{"compound": "BiSb3Se2Te4", "system": "sheet, -0.8% in-plane uniaxial strain perpendicular to the shortest lattice vector", "method": "DFT-PBEsol", "lateral strain ε_lat (in-plane) [%]": 0.192}
{"compound": "Cr3CoS4Br4", "system": "sheet, uniaxial strain of -1.2% parallel to the shortest primitive vector", "method": "DFT-PBEsol", "lateral strain ε_lat (in-plane) [%]": 0.147}
{"compound": "MoTe2", "system": "sheet, +1% uniaxial strain in its plane, at right angles to a shortest lattice vector", "method": "DFT-PBE", "lateral strain ε_lat (in-plane) [%]": -0.556}
{"compound": "In4TeSeS2", "system": "sheet, +2% uniaxial strain in its plane, at right angles to a shortest lattice vector", "method": "DFT-r2SCAN", "lateral strain ε_lat (in-plane) [%]": -0.517}
{"compound": "NbMoS3Se", "system": "sheet, -0.75% uniaxial strain along a shortest lattice vector", "method": "DFT-PBE", "lateral strain ε_lat (in-plane) [%]": 0.194}
{"compound": "SnGeS2Se2", "system": "sheet, uniaxial strain of -1% parallel to the shortest primitive vector", "method": "DFT-r2SCAN", "lateral strain ε_lat (in-plane) [%]": 0.258}
{"compound": "Bi2Sb2SeTe5", "system": "sheet, uniaxial strain of +1.5% parallel to the shortest primitive vector", "method": "DFT-PBEsol", "lateral strain ε_lat (in-plane) [%]": -0.394}
{"compound": "In4Te2SeS", "system": "sheet, uniaxial strain of +0.75% parallel to the shortest primitive vector", "method": "DFT-PBE", "lateral strain ε_lat (in-plane) [%]": -0.190}
{"compound": "SnGeSb4Te8", "system": "sheet, uniaxial strain of +1% parallel to the shortest primitive vector", "method": "DFT-PBE", "lateral strain ε_lat (in-plane) [%]": -0.229}
{"compound": "W2MoS3Se3", "system": "sheet, +2.4% in-plane uniaxial strain perpendicular to the shortest lattice vector", "method": "DFT-r2SCAN", "lateral strain ε_lat (in-plane) [%]": -0.499}
{"compound": "MoReSe4", "system": "sheet, -0.8% in-plane uniaxial strain perpendicular to the shortest lattice vector", "method": "DFT-PBE", "lateral strain ε_lat (in-plane) [%]": 0.180}
{"compound": "CoNiO4", "system": "sheet, uniaxial strain of -1% parallel to the shortest primitive vector", "method": "DFT-PBEsol", "lateral strain ε_lat (in-plane) [%]": 0.268}
{"compound": "ZrSnS4", "system": "sheet, +2% uniaxial strain in its plane, at right angles to a shortest lattice vector", "method": "DFT-PBE", "lateral strain ε_lat (in-plane) [%]": -0.353}
{"compound": "NbWS4", "system": "sheet, +2% uniaxial strain in its plane, at right angles to a shortest lattice vector", "method": "DFT-PBEsol", "lateral strain ε_lat (in-plane) [%]": -0.499}
{"compound": "W2Se3Te", "system": "sheet, -3% in-plane uniaxial strain perpendicular to the shortest lattice vector", "method": "DFT-PBEsol", "lateral strain ε_lat (in-plane) [%]": 0.569}
{"compound": "Mo2SSe3", "system": "sheet, +1.6% uniaxial strain along a shortest lattice vector", "method": "DFT-PBEsol", "lateral strain ε_lat (in-plane) [%]": -0.360}
{"compound": "SnPt2SSe5", "system": "sheet, -0.5% in-plane uniaxial strain perpendicular to the shortest lattice vector", "method": "DFT-PBE", "lateral strain ε_lat (in-plane) [%]": 0.105}
{"compound": "NiFePBr", "system": "sheet, +1.6% in-plane uniaxial strain perpendicular to the shortest lattice vector", "method": "DFT-PBEsol", "lateral strain ε_lat (in-plane) [%]": -0.344}
{"compound": "ZrSnSe4", "system": "sheet, +1.2% in-plane uniaxial strain perpendicular to the shortest lattice vector", "method": "DFT-PBE", "lateral strain ε_lat (in-plane) [%]": -0.446}
{"compound": "HfZrSe2Te2", "system": "sheet, uniaxial strain of +6% parallel to the shortest primitive vector", "method": "DFT-PBE", "lateral strain ε_lat (in-plane) [%]": -1.176}
{"compound": "Hf3Zr2S10", "system": "sheet, uniaxial strain of +1% parallel to the shortest primitive vector", "method": "DFT-r2SCAN", "lateral strain ε_lat (in-plane) [%]": -0.188}
{"compound": "SnPtS4", "system": "sheet, +1% uniaxial strain along a shortest lattice vector", "method": "DFT-r2SCAN", "lateral strain ε_lat (in-plane) [%]": -0.209}
{"compound": "ZrSnTe4", "system": "sheet, +0.8% uniaxial strain along a shortest lattice vector", "method": "DFT (LDA)", "lateral strain ε_lat (in-plane) [%]": -0.218}
{"compound": "PdPtSe2S2", "system": "sheet, +2.25% uniaxial strain along a shortest lattice vector", "method": "DFT-PBEsol", "lateral strain ε_lat (in-plane) [%]": -0.094}
{"compound": "MoReS4", "system": "sheet, uniaxial strain of +1% parallel to the shortest primitive vector", "method": "DFT-PBEsol", "lateral strain ε_lat (in-plane) [%]": -0.192}
{"compound": "Bi3SbTe6", "system": "sheet, uniaxial strain of +1% parallel to the shortest primitive vector", "method": "DFT-r2SCAN", "lateral strain ε_lat (in-plane) [%]": -0.215}
{"compound": "HfZrS4", "system": "sheet, +1% in-plane uniaxial strain perpendicular to the shortest lattice vector", "method": "DFT-PBE", "lateral strain ε_lat (in-plane) [%]": -0.177}
{"compound": "As4P3Br3", "system": "sheet, uniaxial strain of +2.4% parallel to the shortest primitive vector", "method": "DFT-PBE", "lateral strain ε_lat (in-plane) [%]": -0.210}
{"compound": "WMoO6", "system": "sheet, uniaxial strain of +1% parallel to the shortest primitive vector", "method": "DFT-PBE", "lateral strain ε_lat (in-plane) [%]": -0.252}
{"compound": "Hf2ZrTaSe8", "system": "sheet, +1% uniaxial strain in its plane, at right angles to a shortest lattice vector", "method": "DFT-PBEsol", "lateral strain ε_lat (in-plane) [%]": -0.185}
{"compound": "Sn2GeMgO4", "system": "sheet, -0.8% uniaxial strain along a shortest lattice vector", "method": "DFT-PBEsol", "lateral strain ε_lat (in-plane) [%]": 0.825}
{"compound": "BiNbSe4", "system": "sheet, -1.5% in-plane uniaxial strain perpendicular to the shortest lattice vector", "method": "DFT (LDA)", "lateral strain ε_lat (in-plane) [%]": 0.762}